Calculated properties

Within MACE-MPA-0 (machine-learned potential), Al$_{2}$YLaO$_{6}$ (space group R32) (remark: doubtful: the cell and its end members may not have kept one structure) is found to have a mixing energy relative to YAlO$_{3}$ and LaAlO$_{3}$ in the R$\bar{3}$c structure of 8.202 meV/atom.